Formula & Space group & System & Theory & Result \\
\hline
tetragonal Cu2BeSnTe4 & I-4 & - & HSE & theoretical direct gap Eg^dir 0.99 eV \\
rhombohedral KLuMg6S8 & R-3m & - & HSE & theoretical direct gap Eg^dir 3.95 eV \\
rhombohedral Cr3VO6 & R3 & double counting: following, bands: r2scan, kelvin: 600, wavelength: 633 & r2SCAN+DMFT at 600 K with no U on the anions, paramagnetic, at long wavelengths & DMFT refractive index n in the long-wavelength limit 2.69 \\
monoclinic K2NaSbSeS3 & Cm & - & DD-r2SCANH with spin-orbit coupling & Eg^dir − Eg (DD-r2SCANH) 0.00 eV \\
SiP4 & R-3m & - & r²SCAN & density ρ 3.38 g/cm^3; ΔE vs. competing phases 241 meV atom⁻¹; atomization energy per atom 3.51 eV per atom; DOS(EF) 0.33 per eV per atom \\
rhombohedral PtTe & R-3m & - & r2SCAN+D4 & sliding barrier ΔE_slide 11.82 meV/Å²; interlayer slip barrier (harder-to-shear interface if there are two) 11.82 meV/Å² \\
monoclinic ordered Ga1.5Al0.5O3 & Cm & - & r²SCAN & heat of formation -2.39 eV per atom \\
Heusler Co2FeSn & Fm-3m & - & OFR2 & mean atomic volume 13.0 Å^3/atom \\